Calculated properties

When the gas-phase dissociation n-C4F9 → C2F5 + C2F4 (parent molecule: nonafluorobutyl radical) is calculated with B2GP-PLYP-D3(BJ)//ωB97X-D3(BJ) (remark: not checked against measurements), the BDE at 0 K is 1.53 eV.

When gas-phase TiHCl2 fragmenting into TiHCl and atomic chlorine is calculated with CCSD(T)//ωB97X-D3(BJ) (remark: not checked against measurements), the BDE at 0 K is 4.77 eV.

When gas-phase SiHCl2 fragmenting into SiCl2 and atomic hydrogen is calculated with r2SCAN-D4//ωB97X-D3(BJ) (remark: not checked against measurements), the BDE at 0 K is 2.21 eV.

We ran PBE0-D3(BJ)//ωB97X-D3(BJ) on the gas-phase dissociation Si(GeH3)(OMe)3 → Si(GeH3)(OMe)2 + OCH3 (remark: not checked against measurements) and found that its BDE at 0 K is 4.74 eV.

When the reaction TaF4(NCO)(g) → TaF4(g) + NCO(g) is calculated with r2SCAN-D4//ωB97X-D3(BJ) (remark: not checked against measurements), the BDE at 0 K is 4.61 eV.

We ran CCSD(T)//ωB97X-D3(BJ) on gas-phase TaOF2 fragmenting into TaOF and atomic fluorine (remark: not checked against measurements) and found that its BDE at 0 K is 6.64 eV.

We ran B2GP-PLYP-D3(BJ)//ωB97X-D3(BJ) on the gas-phase dissociation WCp2 → WCp + Cp (remark: not checked against measurements; a ground state's spin is unsure; a structure keeps a stray imaginary mode) and found that its BDE at 0 K is 6.11 eV.

When the gas-phase dissociation ZnMe2(PMe3) → ZnMe2 + PMe3 is calculated with B2GP-PLYP-D3(BJ)//ωB97X-D3(BJ) (remark: not checked against measurements), the BDE at 0 K is 0.30 eV.

When the gas-phase dissociation RuBr2(CO)2 → RuBr2(CO) + CO is calculated with r2SCAN-D4//ωB97X-D3(BJ) (remark: not checked against measurements), the BDE at 0 K is 1.97 eV.

We ran PBE0-D3(BJ)//ωB97X-D3(BJ) on the gas-phase dissociation WOI → WO + I (remark: not checked against measurements; a ground state's spin is unsure) and found that its BDE at 0 K is 3.36 eV.

We ran PBE0-D3(BJ)//ωB97X-D3(BJ) on the gas-phase dissociation Se(OH)(OMe) → Se(OH) + OCH3 (remark: not checked against measurements) and found that its BDE at 0 K is 2.28 eV.

We ran B2GP-PLYP-D3(BJ)//ωB97X-D3(BJ) on gas-phase POF2 fragmenting into POF and atomic fluorine (remark: not checked against measurements) and found that its BDE at 0 K is 3.18 eV.